DFT results

Formula & Space group & System & Method & Remark & Result \\
\hline
MgSn2O3 & Pnma & Sn interstitial (Sn(i)), growth conditions most conducive to defect formation & r2SCAN with HSE06 band edges & further charges may be stable & formation energy with Fermi level at valence band top (charge +4) 3.00 eV; formation energy with Fermi level at valence band top (charge +3) 3.26 eV; formation energy with Fermi level at valence band top (charge +2) 2.78 eV; formation energy with Fermi level at valence band top (charge +1) 3.66 eV; formation energy with Fermi level at valence band top (charge 0) 4.34 eV \\
Cs2SO4 & Pnma & Cs monovacancy (V(Cs)), Wyckoff position 4c at (0.33, 0.25, 0.91), growth conditions giving the defect its lowest formation energy & r2SCAN with HSE06 band edges & further charges may be stable & formation energy with Fermi level at valence band top (charge 0) 0.97 eV; formation energy with Fermi level at valence band top (charge -1) 2.56 eV \\